{"formula": "m-hafnium(IV) oxide", "case": "Cu_Hf, charge -3, atom: O with 2 Hf at 1.95 to 2.02 Å and 1 Cu at 1.97 Å, 2.0 Å from the defect", "xc": "HSE06 ΔSCF on r2SCAN geometries", "remark": "such values missed their lab check", "O 1s core-level shift relative to the same site in the perfect crystal [eV]": -1.12, "O 1s core-level shift with respect to the site-averaged pristine bulk value [eV]": -1.38}
{"formula": "ordered Hf0.5Zr0.5O2", "sg": "Pc, no. 7", "case": "Al_Zr–Al_Hf, polar orthorhombic phase, Hf and Zr in alternate (001) planes, charge -2, atom: O with 1 Al at 1.88 Å, 1 Zr at 2.03 Å and 1 Hf at 2.15 Å, 1.9 Å from the defect", "xc": "HSE06 ΔSCF on r2SCAN geometries", "remark": "such values missed their lab check", "O 1s core-level shift relative to the same site in the perfect crystal [eV]": -1.13, "O 1s core-level shift with respect to the site-averaged pristine bulk value [eV]": -0.90}
{"formula": "Sc(C2H5)Cl2* + H* → ScCl2* + C2H6* on Al3Sc(111) (Al/Sc termination)", "xc": "r2SCAN+rVV10//rev-vdW-DF2", "remark": "the same calculation in rev-vdW-DF2 missed its lab check", "ETS − EIS, with the reactants adsorbed separately as the initial state [eV]": 1.45}
{"formula": "Si(100)-(2×1)-H phase with all dimers doubly occupied as H–Si–Si–H", "case": "band of the bend of SiH bonded to three Si (2 modes per cell) at the reacting site before the step Si-H* + HfCl4 → Si-HfCl3* + HCl, simulation cell of 1.2 nm²", "xc": "DFT (PBEsol)", "remark": "not checked against measurements", "integrated IR absorption intensity per cell, polarised along the surface normal [km/mol]": 0.2}
{"formula": "interstitial molecular O2 in amorphous indium gallium oxide (In:Ga = 1:2)", "case": "void-adjacent site where it sits as triplet O2 in charge state 0, neither O bonded to a metal", "xc": "HISS", "remark": "a learned potential made the glass; not checked against measurements, and a related check on crystals missed; one site in one model; includes a lasting rearrangement of the glass", "(0/2−) thermodynamic transition level below the conduction band edge [eV]": 1.44, "(−/2−) thermodynamic transition level below the conduction band edge [eV]": 1.33}
{"formula": "gaseous PbCl⁺", "case": "singlet, cation of: lead monochloride", "xc": "ωB97X-D3(BJ)", "energy of zero-point vibrations [eV]": 0.025, "vibrational frequency (harmonic) [cm^-1]": 403}
{"formula": "bare W(110) surface", "case": "reaction Ta(NMe2)5 → Ta(NMe2)4* + NMe2* (Ta(NMe2)5 = pentakis(dimethylamido)tantalum) at a full inhibitor layer of bis(dimethylamino)dimethylsilane (bound by SiMe2(NMe2)2 → SiC4H12N* + C2H6N*; 1.3 per nm²), 1.48 nm² slab cell, gas phase at 10 Pa", "xc": "transition-state theory on optB88-vdW//r2SCAN+rVV10", "remark": "not checked against measurements; the inhibitors move aside, over an unknown barrier; with estimated vibrations", "Arrhenius activation energy at 250 °C, relative to the adsorbed state [eV]": 3.19, "log10 of the surface reaction rate constant relative to the adsorbed state, k in s⁻¹, T = 250 °C": -21.1, "base-10 logarithm of the reactive sticking coefficient, 250 °C": -33.1}
{"formula": "gas-phase dissociative electron attachment e⁻ + InMe2(StBu) → InMe(StBu)⁻ + CH3", "xc": "B2GP-PLYP-D3(BJ)//ωB97X-D3(BJ)", "remark": "not checked against measurements", "thermochemical threshold Eth(0 K) [eV]": 0.71}